Computed values

a search for surface states (r2SCAN+rVV10) gives BeMgSe₂ (No. 122) (remark: may differ on a face or cut of like energy) a calculated surface electronic gap from a semilocal exchange-correlation functional of 3.17 eV.
a search for surface states (r2SCAN) predicts that calcite-type InBO₃ has a calculated surface electronic gap from a semilocal exchange-correlation functional of 2.86 eV.